Cd3(BO3)(PO4) (Pna2_1) was studied in DFT (r2SCAN), where its boron electric field gradient (Vzz) equals 2.71 ×10²¹ V/m², its EFG asymmetry (B) equals 0.03, its B quadrupolar coupling magnitude equals 2.66 MHz, its highest zero-field quadrupole resonance frequency of the B nuclei equals 1.33 MHz, its phosphorus electric field gradient (Vzz) equals 0.51 ×10²¹ V/m² and its EFG asymmetry (P) equals 0.44.

Within DFT (r2SCAN), the hafnium titanium antimonide Hf3Ti2Sb3 (P6_3/mcm) is found to have a ⟨q_Bader⟩(Hf) of 1.05 e, a ⟨q_Bader⟩(Ti) of 0.98 e and a ⟨q_Bader⟩(Sb) of -1.70 e.

Within DFT (r2SCAN), ZrTi2Ni9 intermetallic (R-3m) is found to have an ε2 at 3 eV excluding the intraband (Drude) term of 19 and an ε2 at 5 eV excluding the intraband (Drude) term of 8.1.

CePu4O10 (I4/mmm) was studied in r2SCAN+U, where its magnitude of ms(Pu) with SOC equals 3.45 μB.